We ran DFT-r2SCAN on Ce substituting for Dy in cubic Dy2O3 (dysprosium oxide) (Ia-3) (on the 8a site with 6 O neighbours at a mean 2.28 Å) (remark: the spin is unsure) and found that its number of unpaired spins in the +1 charge state (4f electrons not counted) is 0.0, its number of unpaired spins in the 0 charge state (4f electrons not counted) is 1 and its number of unpaired spins in the -1 charge state (4f electrons not counted) is 2.
When H interstitial in 2:1:3 (In:Ga:Zn) amorphous In-Ga-Zn oxide (mean over sites) is calculated with DD-PBE0 + transition-state theory with r2SCAN prefactors (remark: a learned potential made the glass; not checked against measurements; leaves out hops that are too fast for the theory, which lowers the mean), the log10 of the proton hop rate (s⁻¹) to another O, lowest-barrier hop, charge state +1, 250 °C is 8.2 and the log10 of the proton hop rate (s⁻¹) to another O, lowest-barrier hop, charge state +1, 400 °C is 9.3.
When an O atom (neighbours Ga at 1.81 Å (which has 4 O), Zn at 1.95 Å (4 O), Zn at 1.95 Å (4 O); 3.22 Å from the defect) at an O vacancy (charge 0; the missing O was bonded to 1 Ga and 3 Zn; nearest metals Zn at 1.4 Å, Zn at 1.8 Å, Zn at 1.9 Å, Ga at 3.0 Å and Zn at 3.4 Å) in amorphous Ga-Zn oxide (Ga:Zn = 1:5) (1 eV broadening, energy scale calibrated to ZnO's measured peak) is calculated with r2SCAN with half a core hole (remark: such values missed their lab check; a learned potential made the glass; includes a lasting rearrangement of the glass), the oxygen K-edge photoabsorption onset (defined by σ reaching 0.25 Mb) is 531.96 eV, the O K-edge XAS centroid (528–548 eV) is 538.93 eV, the photon energy of the 1st of 3 absorption maxima at the oxygen K edge is 534.6 eV, the photon energy of O K-edge absorption peak 2 of 3 is 538.4 eV and the O K-edge XANES peak position (peak 3 of 3) is 542.5 eV.
When gaseous SiMe(NH2)3 (name: triamino(methyl)silane) is calculated with binary-encounter-Bethe (BEB) theory on G0W0 levels//ωB97X-D3(BJ) (remark: not checked against measurements), the energy of the electron-impact ionisation cross-section maximum is 74 eV.
When solid Er(C5H4SiMe3)3 (C5H4SiMe3 has SMILES C[Si](C)(C)c1cc[cH-]c1) (molecular crystal, space group Pbca, 8 formula units per primitive cell, an ordered model of a disordered crystal) is calculated with rev-vdW-DF2, the average Er–C bond length is 2.666 Å, the shortest C···H contact between neighbouring molecules is 2.69 Å, the closest approach of hydrogen atoms in different molecules is 2.18 Å and the closest approach of carbon atoms in different molecules is 3.47 Å.
We ran r2SCAN+rVV10//rev-vdW-DF2 on the reaction Si2H6* → 2 SiH3* on Si-terminated C54-TiSi2(111) precovered with 15.4 F per nm² (1.36 nm² cell) (remark: the same calculation in rev-vdW-DF2 missed its lab check on clean surfaces' barriers; the layer has a lower arrangement that the search missed; the surface itself rearranges; counts from the reactant's rearranged layer; the top may be too high, as its layer is in a higher form than the reactant's; may include a further rebuilding of the surface; only an estimate, as no saddle converged) and found that its energy of the activated complex relative to the reactant in the gas phase is 2.80 eV.
When a pair made of Zn substituting for Al and Ca substituting for Al in AlN (aluminum nitride) (charge +1, spin 3/2, about Cs symmetry, nucleus: N with 2 Al at 1.86 Å, 1 Zn at 2.07 Å and 1 Ca at 2.19 Å, 3.74 Å from the atom with the most spin) is calculated with PBEsol on HSE06 geometries (remark: a state with opposed spins is lower; the ground state is unsure), the isotropic hyperfine parameter A_iso of ¹⁴N is 4.78 MHz, the axial part b of the ¹⁴N hyperfine interaction (A∥ = a_iso + 2b) is 6.43 MHz, the C_Q(¹⁴N) is 3.30 MHz and the atomic spin population (Voronoi partitioning) is 0.580 electrons.
We ran DFT-HSE06 on a pair made of a native C interstitial and a Si substitutional in diamond (carbon) (in its lowest form at each charge) and found that its ΔE_f (q = 0) at a hydrostatic volume change ΔV/V_0 = -1.5% is 850 meV, its ΔE_f (q = 0) at a hydrostatic volume change ΔV/V_0 = +1.5% is -829 meV, its formation energy relative to the unstrained crystal at -2% biaxial strain in the (001) plane, most stable orientation, defect charge 0 is 1230 meV, its formation energy relative to the unstrained crystal at +2% biaxial strain in the (001) plane, most stable orientation, defect charge 0 is -2356 meV, its change in defect formation energy at -1% strain under uniaxial stress along [110] for charge state 0, most favorable orientation is 278 meV and its change in defect formation energy at +1% strain under uniaxial stress along [110] for charge state 0, most favorable orientation is -631 meV.
When gaseous IrCp(N2) (name: (cyclopentadienyl)(dinitrogen)iridium) is calculated with G0W0@ωB97X-D3(BJ)//ωB97X-D3(BJ) (remark: not checked against measurements), the BE of occupied level 19 (levels counted from the highest, degeneracies grouped) is 27.4 eV and the BE of occupied level 20 (levels counted from the highest, degeneracies grouped) is 33.9 eV.
When a gain peak (mostly the umbrella of CH3 bonded to three Mo) in the infrared difference spectrum (after less before, reacting groups only, field normal to the surface, 20 cm-1 line width) of the step AlMe2(OiPr) → AlMe(OiPr)* + Me* on bare (110)-oriented Mo (1.1 nm² cell) is calculated with r2SCAN+rVV10 (remark: not checked against measurements; the product may have lower forms), the IR intensity gained per cell (single-line equivalent at equal height) is 10 km/mol.
When the reaction CH2* → CH* + H* (decomposition of an adsorbed fragment; the group's H moves to a surface Ge atom that is three or more bonds from its site) bridging neighbouring atoms of two dimers in one row (Ge and Ge) on Si(001)-2×1 slab with Ge as its top layer and no other adsorbates (2.36 nm² cell) is calculated with transition-state theory on r2SCAN+rVV10 (remark: this method missed its lab check on barriers; a state with two lone dangling bonds may have a lower, spin-polarized form; the surface rearranged as it relaxed), the log₁₀(k/s⁻¹) for barrier crossing at 400 °C is -4.3, the log₁₀(k/s⁻¹) for barrier crossing at 600 °C is -0.2, the log₁₀(k/s⁻¹) for barrier crossing at 800 °C is 2.4 and the log₁₀(k/s⁻¹) for barrier crossing at 1000 °C is 4.2.
We ran RPBE//rev-vdW-DF2 on the reaction Rh(acac)(cod)* → Rh(acac)* + cod* on Rh(111) precovered with 5.7 CO per nm² (1.57 nm² cell, acac: acetylacetonate, cod: 1,5-cyclooctadiene) (remark: only an estimate, as no saddle converged; the reactant is unbound in this method, so this means little) and found that its reaction barrier measured from the adsorbed reactant is 2.62 eV.
When gaseous CrO2(OH) (name: hydroxodioxochromium) is calculated with G0W0@ωB97X-D3(BJ)//ωB97X-D3(BJ) (remark: not checked against measurements), the BE of occupied level 7 (levels counted from the highest, degeneracies grouped) is 14.1 eV, the BE of occupied level 8 (levels counted from the highest, degeneracies grouped) is 14.6 eV, the BE of occupied level 9 (levels counted from the highest, degeneracies grouped) is 14.9 eV, the BE of occupied level 10 (levels counted from the highest, degeneracies grouped) is 15.1 eV, the BE of occupied level 11 (levels counted from the highest, degeneracies grouped) is 18.1 eV and the BE of occupied level 12 (levels counted from the highest, degeneracies grouped) is 28.7 eV.
When a Zn atom (bonded to 3 O and 1 H; to 5 O without the defect; 1.93 Å from the defect) at an O vacancy holding two H (charge 0; as two H on metals; the missing O was bonded to 2 Ga and 2 Zn; nearest metals Ga at 2.2 Å, Ga at 2.4 Å, Zn at 2.5 Å, Zn at 2.6 Å and Ga at 3.6 Å) in amorphous GaZnO_x (Ga/Zn = 2/1) is calculated with DFT-r2SCAN (remark: such values missed their lab check; a learned potential made the glass), the ⁶⁷Zn NMR quadrupolar coupling parameter C_Q is 30.1 MHz and the quadrupolar asymmetry is 0.65.
When Be migration by the vacancy mechanism in NbC (Fm-3m) (on Nb's site, paired with a vacancy of Nb) is calculated with DFT-r2SCAN (remark: not checked against measurements; activation energies built on it missed their lab check), the migration barrier in all three dimensions is 3.24 eV and the peak energy of the highest impurity–vacancy exchange step, measured from the most strongly bound impurity–vacancy pair is 2.09 eV.
We ran RPBE on an isolated Ti adatom at the A-type step (square microfacet) of Al(111) (remark: the adatom is metastable, as it's lower once it enters or rearranges the surface) and found that its relative energy of the lower-edge step site (terrace = 0) is -1.110 eV.